- CuRuO4 (I41/a): r2SCAN+U+rVV10 main component V$_{zz}$ of the EFG tensor at Cu 0.50 ×10²¹ V/m², asymmetry parameter η of the Cu EFG tensor 0.00, size of the Cu NMR quadrupolar coupling C$_{Q}$ 2.69 MHz, highest zero-field quadrupole resonance frequency of the Cu nuclei 1.34 MHz, main component V$_{zz}$ of the EFG tensor at Ru -4.63 ×10²¹ V/m², asymmetry parameter η of the Ru EFG tensor 0.00
- rhombohedral Cl$_{6}$SrZr (#148): r2SCAN with spin–orbit coupling valence-band spin splitting 0.00 meV, spin-splitting parameter α of the valence band 0.00 eV Å, conduction band spin-splitting energy 0.00 meV, spin-splitting strength α in the conduction band 0.00 eV Å
- cubic FeNb$_{6}$Sn (#200): r²SCAN Sn 5p PDOS per atom integrated over occupied states 2.8, occupied Sn 5p band center relative to the Fermi level -3.45 eV
- CaBiIn2Te4 (P2/m): r2SCAN+rVV10 shortest Ca–Te bond length 3.16 Å, shortest Bi–Te bond length 3.17 Å, shortest In–Te bond length 3.17 Å
- Tl2MgHfO6 (R3): r²SCAN shortest Hf–O bond length 2.05 Å, shortest Mg–O bond length 2.09 Å, shortest Tl–O bond length 2.17 Å
- triclinic C$_{8}$H$_{8}$BiCl$_{3}$N$_{4}$ (#2): r2SCAN+rVV10 m*$_{DOS}$,h 2.9 mₑ, effective valence band density of states (300 K) 1.2e+20 cm^-3, energy separation between the two highest valence bands 0.18 eV
- Al2Am6SiS14 (P3): r²SCAN average volume per atom 22.1 Å³ per atom
- monoclinic TaZr$_{2}$ (#8): r²SCAN Zr 4d PDOS per atom integrated over occupied states 3.1, occupied Zr 4d band center relative to the Fermi level -1.45 eV, Ta 5d PDOS per atom integrated over occupied states 4.0, occupied Ta 5d band center relative to the Fermi level -1.51 eV
- CsTlCdF6 (Imma): r²SCAN main component V$_{zz}$ of the EFG tensor at Cs -2.44 ×10²¹ V/m², asymmetry parameter η of the Cs EFG tensor 0.45, size of the Cs NMR quadrupolar coupling C$_{Q}$ 0.203 MHz, highest zero-field quadrupole resonance frequency of the Cs nuclei 0.043 MHz, main component V$_{zz}$ of the EFG tensor at Tl 12.9 ×10²¹ V/m², asymmetry parameter η of the Tl EFG tensor 0.78
- tetragonal CeIrPtSi$_{2}$ (#129): r²SCAN orbital-resolved DOS at E$_{F}$ for Ce 5d (eV⁻¹ per Ce atom) 0.42, orbital-resolved DOS at E$_{F}$ for Ce 4f (eV⁻¹ per Ce atom) 0.94, orbital-resolved DOS at E$_{F}$ for Ir 5d (eV⁻¹ per Ir atom) 0.17, orbital-resolved DOS at E$_{F}$ for Pt 5d (eV⁻¹ per Pt atom) 0.12, orbital-resolved DOS at E$_{F}$ for Si 3p (eV⁻¹ per Si atom) 0.18
- C2H12F5N6Sb (C2/m): r2SCAN with spin–orbit coupling r2SCAN E$_{g}$ w/ SOC 5.45 eV
- trigonal CsDyI$_{6}$Sn (#149): r2SCAN+rVV10 (remark: 4f levels left out) calculated min. direct gap 3.00 eV, calculated band gap in the presence of spin-orbit coupling 2.75 eV, calculated minimum direct band gap with spin-orbit coupling 2.75 eV
- rhombohedral Ca$_{2}$NpO$_{6}$Rb (#146): r²SCAN Rb 4p PDOS per atom integrated over occupied states 5.9, mean energy of the filled rubidium 4p states measured from the valence band edge -8.75 eV, Np 6d PDOS per atom integrated over occupied states 1.8, mean energy of the filled neptunium 6d states measured from the valence band edge -2.90 eV, Np 5f PDOS per atom integrated over occupied states 3.5, mean energy of the filled neptunium 5f states measured from the valence band edge -1.67 eV
- Zr2AuZn (P4/mmm): r²SCAN worst-axis resistivity scaling figure of merit ρ$_{0}$ × λ 12.6 ×10⁻¹⁶ Ω m²
- orthorhombic Na$_{2}$NpO$_{4}$ (#55): r2SCAN+U main component V$_{zz}$ of the EFG tensor at Na -0.57 ×10²¹ V/m², asymmetry parameter η of the Na EFG tensor 0.15, size of the Na NMR quadrupolar coupling C$_{Q}$ 1.43 MHz, highest zero-field quadrupole resonance frequency of the Na nuclei 0.715 MHz
- monoclinic Bi$_{5}$GaPt$_{4}$ (#12): r²SCAN Pt 5d PDOS per atom integrated over occupied states 9.0, occupied Pt 5d band center relative to the Fermi level -3.43 eV, Ga 4s PDOS per atom integrated over occupied states 1.2, occupied Ga 4s band center relative to the Fermi level -7.31 eV, Ga 4p PDOS per atom integrated over occupied states 2.1, Bi 6s PDOS per atom integrated over occupied states 1.9
- AgPbBrCl2 (P21/m): r2SCAN with spin–orbit coupling valence-band spin splitting 0.00 meV, spin-splitting parameter α of the valence band 0.00 eV Å, conduction band spin-splitting energy 0.00 meV, spin-splitting strength α in the conduction band 0.00 eV Å
- triclinic Cu$_{5}$Pd$_{2}$Pt$_{2}$ (#2): r²SCAN average volume per atom 13.2 Å³ per atom
- orthorhombic In$_{2}$NiY$_{5}$ (#55): r²SCAN orbital-resolved DOS at E$_{F}$ for Y 4d (eV⁻¹ per Y atom) 0.79, orbital-resolved DOS at E$_{F}$ for Ni 3d (eV⁻¹ per Ni atom) 0.42, orbital-resolved DOS at E$_{F}$ for In 5s (eV⁻¹ per In atom) 0.017, orbital-resolved DOS at E$_{F}$ for In 5p (eV⁻¹ per In atom) 0.50
- CuPt-ordered InGaP2 (R3m): r²SCAN electron effective mass m$_{n}$* (density of states) 0.12 mₑ, effective conduction band density of states (300 K) 1e+18 cm^-3, energy separation to the next conduction band 0.99 eV, effective mass (holes) 0.40 mₑ, m*$_{DOS}$,h 1.0 mₑ, effective valence band density of states (300 K) 2.6e+19 cm^-3
- K2IBr (R-3m): r2SCAN shifted to the HSE06 gap with spin–orbit coupling n(0) 1.68, ε$_{∞}$ 2.81, refractive index at a wavelength of 589 nm 1.71, Δn(λ → ∞) 0.003, double refraction for 589 nm light 0.003, Abbe number (ν$_{d}$) 30
- hexagonal Ge$_{3}$LaRh$_{6}$Sb (#187): r²SCAN orbital-resolved DOS at E$_{F}$ for La 5d (eV⁻¹ per La atom) 0.44, orbital-resolved DOS at E$_{F}$ for La 4f (eV⁻¹ per La atom) 0.059, orbital-resolved DOS at E$_{F}$ for Rh 4d (eV⁻¹ per Rh atom) 0.45, orbital-resolved DOS at E$_{F}$ for Ge 4s (eV⁻¹ per Ge atom) 0.045, orbital-resolved DOS at E$_{F}$ for Ge 4p (eV⁻¹ per Ge atom) 0.20, orbital-resolved DOS at E$_{F}$ for Sb 5s (eV⁻¹ per Sb atom) 0.069
- orthorhombic Rb$_{2}$Se$_{5}$ (#19): r2SCAN+rVV10 ΔH$_{f}$ -0.71 eV atom⁻¹
- monoclinic GeTe$_{4}$Th$_{4}$ (#12): r2SCAN+rVV10 orbital-resolved DOS at E$_{F}$ for Th 6d (eV⁻¹ per Th atom) 0.59, orbital-resolved DOS at E$_{F}$ for Th 5f (eV⁻¹ per Th atom) 0.24, orbital-resolved DOS at E$_{F}$ for Ge 4s (eV⁻¹ per Ge atom) 0.002, orbital-resolved DOS at E$_{F}$ for Ge 4p (eV⁻¹ per Ge atom) 0.054, orbital-resolved DOS at E$_{F}$ for Te 5s (eV⁻¹ per Te atom) 0.003, orbital-resolved DOS at E$_{F}$ for Te 5p (eV⁻¹ per Te atom) 0.062